Simulation summary

According to r²SCAN, fcc Ir(100) after random deposition of 7.6 F atoms per nm² and a subsequent anneal (2 structures sampled and averaged, surface repeat unit of 118 Å²) has an average Ir–F bond length between deposited atoms and the substrate of 2.08 angstrom.